Simulation summary

r²SCAN gives MnCuAs in Pnma a pressure coefficient of the band gap dE_g/dP of -17.0 meV/GPa, a calculated change in band gap per unit volumetric strain of 1.59 eV, a calculated V(∂Eg^dir/∂V) of 1.91 eV, a volume scaling exponent of the magnetic moment of 0.40 and a hydrostatic bulk modulus of 93.3 GPa.